Calculated properties

When the neutral O_i defect in tetragonal LiZnNbO4 (P4122) (28-atom cell, from the pure elements) is calculated with MACE-MPA-0+D3(BJ) (machine-learned potential), the ΔEf is 1.18 eV.
When the neutral V_S defect (site 1 of 4) in trigonal HfSnS4 (P3m1) (24-atom cell, from the pure elements) is calculated with DFT-LDA (remark: doubtful: it includes the strain energy of another functional's geometry), the ΔEf is 1.86 eV.